Simulation summary

At the r2SCAN meta-GGA level, CdTe in F-43m (in shear on (001) along [100], other stresses relaxed) shows a shear force per unit deformed area at 21% shear strain of 4.14 GPa, a shear force per unit deformed area at 24.5% shear strain of 4.80 GPa, a shear force per unit deformed area at 25.8% shear strain of 5.00 GPa, a shear force per unit deformed area at 26.5% shear strain of 5.06 GPa, a shear force per unit deformed area at 26.9% shear strain of 5.06 GPa and a shear force per unit deformed area at 27.4% shear strain of 4.93 GPa.
At the rev-vdW-DF2 level, Al(CH3)2 adsorbed on Al/Co-terminated CoAl(110) precovered with 6.6 CH3 per nm² (0.91 nm² cell) (remark: the layer rearranges into a higher form than its reference, and a lower one may exist; an adsorbed state may be short-lived) shows a closest Al(ads)–Co(surf) contact of 2.51 Å, a minimum Al-Al bond length between adsorbate and surface of 2.89 Å, an adsorbate Al–C bond length of 2.00 Å and an adsorbate C–H bond length of 1.10 Å.
According to ωB97X-D3(BJ), Ir(Me-amd)(CO)2 + H → Ir(CH3NC(CH3)NCH2)(CO)2 + H2 in the gas phase (Me-amd: N,N'-dimethylacetamidinate) has a ΔSr(T = 298 K, P = 1 bar) of 1.7 J/(mol K) and a vibrational zero-point term in ΔrH of -5.5 kJ/mol.
According to HSE06 hybrid DFT, Se on Si's site next to Zn on Si's site in diamond cubic Si in Fd-3m (net spin 1 μB at charge +1 and 0 μB at charge 0) (remark: from an extrapolated curve; such barriers missed their lab check, and real ones can be far lower) has a classical activation energy for electron capture at charge +1, from the CC diagram of 1.40 eV, an Eb (Marcus), electron capture, q = +1 of 1.92 eV, a hole capture barrier Eb (classical, CCD, initial charge state q = 0) of 0.02 eV and a Marcus hole-capture barrier, q = 0 of 0.02 eV.
According to PBEsol ΔSCF on r²SCAN+rVV10 geometries, a C atom (in C5H5F3O2; bonded to 3 H and C) of reacted trifluoroacetylacetone (enol) (turned into C6H8F3O2 (with CH3 from the slab, on Si)) on trimethylsilylated α-cristobalite SiO2(101) (2.4 OSiMe3/nm², 2.4 OH/nm²) (adsorbed at an areal density of 0.61/nm²) (remark: not checked against measurements; one of several forms of this termination; other products may be lower) has a core-level C 1s binding-energy shift (relative to C bonded to 3 H and C in gaseous Htfac) of -1.58 eV.
According to r2SCAN meta-GGA, the N-N pair (NO–NO) in monoclinic HfO2 in No. 14 (at O sites with 3 Hf neighbors (average 2.08 Å) and 3 Hf neighbors (average 2.08 Å), spin moment 0 μB in the 0 charge state and 1 μB in the -1 charge state, with the -1 charge state in a metastable structure) (remark: it has rearranged away from the named sites; one charge is never the lowest (negative U); the host also self-traps holes; such barriers missed their lab check, and real ones can be far lower) has a hole capture barrier Eb (classical, CCD, initial charge state q = -1) of 2.40 eV.
At the rev-vdW-DF2 level, C2 adsorbed on Ru/Si-terminated CsCl-type RuSi(110) precovered with 12.3 Si per nm² (in-plane cell area 0.97 nm²) (remark: the surface itself rearranges) shows a closest C(ads)–Si(surf) contact of 1.89 Å and a length of the C–C bond in the adsorbed state of 1.37 Å.
According to r2SCAN meta-GGA, H_i in a-InGaSnZnO (In:Ga:Sn:Zn = 2:1:1:2) (145-atom cell, configuration 1, Fermi energy at the conduction band edge, ½H2 reference) (remark: a learned potential made the glass; not checked against measurements) has a lowest defect formation energy over all sites, charge state +1 of -1.22 eV and a ΔEf(q = -1) at the lowest-energy site, with q = -1 limited to the hydride of 1.38 eV.
At the transition-state theory on RPBE level, an isolated Cu adatom on Co(0001) covered with 0.25 ML of C (remark: not checked against measurements; the added element's arrangement is assumed; the prefactor is assumed, and may be tenfold off) shows a Γ_hop per path in the easiest direction at 25 °C of 89000 s⁻¹, a Γ_hop per path in the easiest direction at 100 °C of 4.2e+06 s⁻¹, a Γ_hop per path in the easiest direction at 250 °C of 3.7e+08 s⁻¹ and a Γ_hop per path in the easiest direction at 400 °C of 4.7e+09 s⁻¹.
According to harmonic transition-state theory on optB88-vdW//rev-vdW-DF2, the reaction Ru(MeCp)2* → Ru(cyclo[C(CH2)CHCHCHCH])(MeCp)* + H* on Ru(0001) precovered with 7.5 O per nm² (in-plane cell area 1.59 nm²) (remark: the same calculation in rev-vdW-DF2 missed its lab check on clean surfaces' barriers; the barrier may be too high, as the path starts above the reactants' lowest state; any barrier to entering the layer is left out; may be too fast, as any rise to the separated fragments isn't counted) has a log10 γ (reaction probability per gas-phase collision with the surface, no blocking by the layer, 300 °C) of -0.6.
At the r²SCAN with half a core hole level, an O atom (neighbours Zn at 1.96 Å (which has 4 O), Zn at 1.97 Å (4 O), Zn at 2.09 Å (5 O), In at 2.10 Å (5 O)) in amorphous In-Zn oxide (In:Zn = 1:5) (defect-free, quenched sample 4, 1 eV broadening, energy scale calibrated to ZnO's measured peak) (remark: not checked against measurements; a learned potential made the glass) shows an oxygen K-edge photoabsorption cross section at peak 1 of 4 of 1.11 Mb, an absolute height of the 2nd of 4 peaks in the oxygen K-edge absorption spectrum of 0.73 Mb, an O K-edge absorption cross section at the 3rd of 4 peaks of 0.86 Mb and an O K-edge absorption cross section at the 4th of 4 peaks of 0.52 Mb.
At the HSE06 hybrid DFT level, the Ca-La pair (CaAl–LaAl) in sapphire (Al2O3) (charge 0, spin 1/2, about C1 symmetry, nucleus: Al with 6 O at 1.86 to 1.99 Å, 1.86 Å from the atom with the most spin) (remark: the isotropic part lacks core polarization) shows a principal ²⁷Al hyperfine coupling of smallest magnitude of -10.3 MHz, an intermediate-magnitude principal component of A(²⁷Al) of -12.0 MHz and a largest-magnitude principal value of the ²⁷Al hyperfine tensor of -12.8 MHz.
At the r²SCAN+rVV10 level, the reaction MoCl5 → MoCl4* + Cl* (dissociative adsorption) on bare Cu(100) surface (A = 1.01 nm² per surface cell) (remark: the saddle may be that of another motion) shows a d(Mo–Cl) at the TS (bond cleaved) of 3.57 Å and a lower bound on the imaginary mode frequency at the first-order saddle point of 30 1/cm.
At the r²SCAN+rVV10 level, a freestanding (001)-oriented tetragonal ZrO2 (P42/nmc) thin film with a thickness of 6 cation layers (reference cell for hkl: 3.6 × 3.6 × 5.2 Å, adsorbate loading per face: 1 HCl per 26 Å²) (remark: not checked against measurements; the film left that phase as it relaxed, and what it became depends on the search; the bare film is only metastable) shows an adsorption energy per HCl relative to the bare film (negative if favorable) of -1.814 eV.
At the r2SCAN meta-GGA level, an In atom (with a share of the trapped electrons; neighbours O at 2.15, 2.21, 2.24, 2.28 and 2.40 Å; nearest metal In at 2.78 Å; 2.86 Å from the defect) at interstitial H (charge -1; as a hydroxyl; nearest metals Ga at 2.3 Å, Zn at 2.5 Å, In at 2.6 Å, In at 2.8 Å and Zn at 2.8 Å) in In-Ga-Zn oxide (amorphous, 3:1:2 metal atomic ratio) (remark: such values missed their lab check, which had only other elements; a learned potential made the glass; it may ionize in a larger cell; metals trap two of the electrons, and in HSE06 such forms are almost never as stable as charge +1) shows a ¹¹⁵In nuclear quadrupole coupling constant (C_Q) of -244 MHz and a ηQ of 0.89.
According to r²SCAN+rVV10, strontium-doped wurtzite Zn0.67Mg0.33O (16.7% of cation sites) (zero external stress, random alloy modelled by one Zn24Mg16Sr8O48 SQS) has an effective coordination number of O of 3.6 and an average length of bonds to O of 2.002 Å.
According to HSE06-D3(BJ)//r²SCAN+rVV10, the reaction Ga(OCH3)2* + F* + CH3OH(g) → Ga(OCH3)3* + HF(g) at a top Ga atom (originally bonded to 6 F) on GaF3(01-12) at its sixfold site (2.01 nm² cell) (remark: not checked against measurements; a state may be metastable) has a reaction energy of the ligand's uptake of 0.42 eV.
At the transition-state theory with Eckart tunneling on PBE0-D3(BJ)//ωB97X-D3(BJ) (ωB97X-V for some structures) level, the gas-phase oxidative addition Ru(cymene) + H2S → RuH(cymene)(SH) (cymene: p-cymene) (remark: the same calculation in ωB97M-V missed its lab check on rates; in ωB97M-V at 300 °C it's limited by collisions, so only an upper bound; needs a change of spin, so may be far slower; overstated, as the saddle lies below the reactants; may be far slower at low pressure) shows a log10 k (k in cm³ molecule⁻¹ s⁻¹, 100 °C, triplet path, high-pressure limit) of -9.4, a log10 k (k in cm³ molecule⁻¹ s⁻¹, 200 °C, triplet path, high-pressure limit) of -9.3, a log10 k (k in cm³ molecule⁻¹ s⁻¹, 300 °C, triplet path, high-pressure limit) of -9.3 and a log10 k (k in cm³ molecule⁻¹ s⁻¹, 400 °C, triplet path, high-pressure limit) of -9.3.
At the r2SCAN meta-GGA level, a Ga atom (bonded to 5 O; 2.94 Å from the defect) at an O vacancy with one H 2.3 Å away (charge -1; as H on metal; the missing O was bonded to 3 Ga; the metals nearest to the vacant site are Ga at 1.0 Å, Ga at 1.7 Å, Ga at 3.0 Å, Ga at 3.5 Å and Ga at 3.6 Å) in Ga2O3 with an amorphous structure (remark: not checked against measurements; a learned potential made the glass; metals trap two of the electrons; includes a lasting rearrangement of the glass; without the cell's charged background, about 0.2 eV higher per unit of positive charge; with the core hole its sign may differ) shows an initial-state gallium 1s core-electron binding energy minus its mean value in the film without defects of -0.13 eV and a Ga 1s binding energy shift without final-state effects, relative to the same atom in the absence of the defect of -0.41 eV.
At the r²SCAN with HSE06 band edges + a polaron self-interaction correction level, a Ba-on-Hf substitution (BaHf) in HfZrO4 in No. 2 (ordered alloy) (remark: a charge may not be stable; the host's gap may be too narrow; the carriers probably lie mostly on the host's atoms) shows a trap level Et − Ev (−/2−) of 1.64 eV and a trap depth Ec − Et (−/2−) of 3.74 eV.
At the LAK on r²SCAN geometries level, a Ga atom (bonded to 5 O; 3.26 Å from the defect) at interstitial H (charge -1; as a hydroxyl; nearest metals Ga at 2.5 Å, Ga at 2.6 Å, Ga at 2.6 Å, In at 2.8 Å and In at 2.8 Å) in In-Ga-Zn oxide (amorphous, 3:2:1 metal atomic ratio) (remark: such values missed their lab check; a learned potential made the glass; it may ionize in a larger cell; metals trap two of the electrons, and in HSE06 such forms are almost never as stable as charge +1; includes a lasting rearrangement of the glass) shows a C_Q(⁷¹Ga) of -23.7 MHz.
At the ωB97M-V//ωB97X-D3(BJ) level, the gas-phase ion-pair formation e⁻ + Mg(NH2)(NHtBu) → Mg(NH2)⁻ + NHtBu⁺ (rearranged) + e⁻ (remark: not checked against measurements) shows a thermodynamic threshold (T = 0 K) of 7.23 eV.
According to HSE06 on r²SCAN geometries, an O atom (bonded to 3 In and 1 Zn; 2.86 Å from the defect) at interstitial H (charge -1; as a hydroxyl; nearest metals Zn at 2.5 Å, In at 2.6 Å, In at 2.6 Å, In at 2.7 Å and In at 3.1 Å) in amorphous In-Zn-O with In:Zn = 5:1 (remark: such values missed their lab check; a learned potential made the glass; it may ionize in a larger cell; metals trap two of the electrons, and in HSE06 such forms are almost never as stable as charge +1; includes a lasting rearrangement of the glass) has a ¹⁷O quadrupolar coupling constant C_Q of 3.47 MHz.
According to CCSD(T) with measured sublimation enthalpies and rev-vdW-DF2's formation energy of the solid, the overall reaction Ti(N(CH3)2)4(g) + 2 SiH4(g) → TiSi2(s) + 2 HN(CH3)2(g) + 2 CH3NCH2(g) + 4 H2(g) has a ΔH_rxn(298 K) of 1.67 eV.